Calculated properties

r2SCAN+rVV10 run on amorphous SiO2 with 4.1 F per nm², etch step (*O)3SiF + CHF3(g) → (*O)2SiF2 + *OCHF2 (CHF3 breaking the Si-O back bond), at the Si that starts bonded to F at 1.56, O at 1.61, O at 1.62 and O at 1.64 Å, whose 1.64 Å bond breaks, 1.45 nm² cell (remark: one patch of a glass that a learned potential made; one site of one small amorphous model; the surface is metastable, as it has a lower form; charges from the smooth valence density) finished: total Bader charge of the atoms that came from the gas (at the transition state) = -0.05 e, total Bader charge of the atoms that came from the gas (with the products adsorbed) = -0.25 e